First-principles data

[DFT (PBEsol)] Ca2AuCuP2 in P-6m2, hexagonal (remark: without LO-TO splitting): highest-frequency Γ mode without LO–TO splitting = 306 cm-1
[r2SCAN meta-GGA] monoclinic WO3 in P21/c, monoclinic, +3% [010] uniaxial strain (remark: doubtful: the cells may differ in a second way, such as a distortion that only some of them made, so their differences needn't come from the stated change; without LO-TO splitting): highest-frequency Γ mode without LO–TO splitting = 1076 cm-1
[DFT-LDA] VNIBr3 in P-1 (remark: without LO-TO splitting): highest-frequency Γ mode without LO–TO splitting = 1064 cm-1
[DFT (PBEsol)] CaLuS2 in P4/mmm, tetragonal (remark: without LO-TO splitting): highest-frequency Γ mode without LO–TO splitting = 337 cm-1
[rVV10] CaGeI4 in C2/m, monoclinic (remark: without LO-TO splitting): highest-frequency Γ mode without LO–TO splitting = 200 cm-1
[HSE06 hybrid DFT] MgNiO2 in I41/amd, -1% biaxial strain in the (001) plane (remark: not the ground state; without LO-TO splitting): highest-frequency Γ mode without LO–TO splitting = 507 cm-1
[rVV10] AlClBr2 in P1, triclinic (remark: doubtful: it relaxed to a cell whose proportions differ from the given one's by over 8%; without LO-TO splitting): highest-frequency Γ mode without LO–TO splitting = 378 cm-1
[PBEsol+U+D4] BaZnOS in P63mc, hexagonal (remark: without LO-TO splitting): highest-frequency Γ mode without LO–TO splitting = 599 cm-1
[DFT (PBEsol)] BaHfSiO5 in C2/c, monoclinic (remark: without LO-TO splitting): highest-frequency Γ mode without LO–TO splitting = 923 cm-1
[DFT (PBEsol)] LaPdP in P63/mmc, hexagonal (remark: without LO-TO splitting): highest-frequency Γ mode without LO–TO splitting = 287 cm-1
[r2SCAN+rVV10] IrSF in P3m1, trigonal (remark: without LO-TO splitting): highest-frequency Γ mode without LO–TO splitting = 473 cm-1
[WC] KCl2 in I4/mmm, tetragonal (remark: without LO-TO splitting): highest-frequency Γ mode without LO–TO splitting = 375 cm-1
[PET-MAD-S 1.6 (machine-learned potential)] Cu2Al3 in P-3m1, +1% uniaxial strain along [11-20] (remark: without LO-TO splitting): highest-frequency Γ mode without LO–TO splitting = 360 cm-1
[r2SCAN meta-GGA] high-temperature LaBO3 (remark: without LO-TO splitting): highest-frequency Γ mode without LO–TO splitting = 1258 cm-1
[PET-OMat-S (machine-learned potential)] ordered Al0.6Ga0.4P0.2As0.8 in Imm2, orthorhombic (remark: without LO-TO splitting): highest-frequency Γ mode without LO–TO splitting = 409 cm-1
[rVV10] S in P3221, trigonal (remark: doubtful: it relaxed to a cell whose proportions differ from the given one's by over 8%; without LO-TO splitting): highest-frequency Γ mode without LO–TO splitting = 472 cm-1 [expt.: S (orthorhombic (rhombic), Fddd): highest zone-centre phonon 473 cm⁻¹ (polycrystal, 300 K, Raman-active Ag internal mode, Raman scattering)]
[HSE06 hybrid DFT] Rb2AgTlI4 in P2/m, monoclinic (remark: without LO-TO splitting): highest-frequency Γ mode without LO–TO splitting = 125 cm-1
[DFT (PBEsol)] 2-MnP4, ε_biax = -2% in the (010) plane (remark: without LO-TO splitting): highest-frequency Γ mode without LO–TO splitting = 578 cm-1
[MACE-MPA-0 (machine-learned potential)] Ni2In in Fd-3m, cubic (remark: without LO-TO splitting): highest-frequency Γ mode without LO–TO splitting = 282 cm-1
[HSE06 hybrid DFT] WC-type NbN, [11-20], [0001] shear strain component = +2.4% (remark: without LO-TO splitting): highest-frequency Γ mode without LO–TO splitting = 586 cm-1
[HSE06 hybrid DFT] ordered Ba0.5Ca0.5AuBi in P-3m1, trigonal (remark: without LO-TO splitting): highest-frequency Γ mode without LO–TO splitting = 176 cm-1
[r2SCAN meta-GGA] Na2TlPSe4 in I-42m, tetragonal (remark: without LO-TO splitting): highest-frequency Γ mode without LO–TO splitting = 417 cm-1
[HSE06 hybrid DFT] AgGa3As2S2 in P-4m2, tetragonal, same cell size and shape as AgGa3As2Se2 (remark: without LO-TO splitting): highest-frequency Γ mode without LO–TO splitting = 317 cm-1
[r2SCAN meta-GGA] AlB3Sb4 in R3m (remark: without LO-TO splitting): highest-frequency Γ mode without LO–TO splitting = 592 cm-1
[r2SCAN meta-GGA] MgBeZn2Te4 in R3m, rhombohedral, (10-10) biaxial strain, ε∥ = -2.4%, ε⊥ = 0 (remark: without LO-TO splitting): highest-frequency Γ mode without LO–TO splitting = 490 cm-1
[DFT (PBEsol)] AlBNP in P3m1, trigonal, -1% [1-100] uniaxial strain (remark: without LO-TO splitting): highest-frequency Γ mode without LO–TO splitting = 856 cm-1
[rVV10] As2S2Te in R3m, rhombohedral (remark: without LO-TO splitting): highest-frequency Γ mode without LO–TO splitting = 265 cm-1
[DFT (PBEsol)] TiSiC2 in P-4m2, tetragonal, +2.4% [100] uniaxial strain (remark: without LO-TO splitting): highest-frequency Γ mode without LO–TO splitting = 746 cm-1
[DFT (PBEsol)] Cr2Ta2C3 in C2/m, monoclinic, ε_biax = +1% in the (010) plane (remark: without LO-TO splitting): highest-frequency Γ mode without LO–TO splitting = 752 cm-1
[r2SCAN meta-GGA] Mg4LaZn in P4/mmm, tetragonal (remark: without LO-TO splitting): highest-frequency Γ mode without LO–TO splitting = 266 cm-1
[r2SCAN meta-GGA] Ti3Co2Cu3 in P-62m, hexagonal (remark: without LO-TO splitting): highest-frequency Γ mode without LO–TO splitting = 306 cm-1
[r2SCAN+D3(BJ)] O in Cmcm, orthorhombic, P = 6 GPa (remark: without LO-TO splitting): highest-frequency Γ mode without LO–TO splitting = 1627 cm-1